DFT results

Q: What does r2SCAN give for Mg5In2Sn (I4/mmm, tetragonal)?
A: The Bader partial charge averaged over Mg sites is 1.28 e, the Bader partial charge averaged over In sites is -1.46 e and the Bader partial charge averaged over Sn sites is -3.49 e.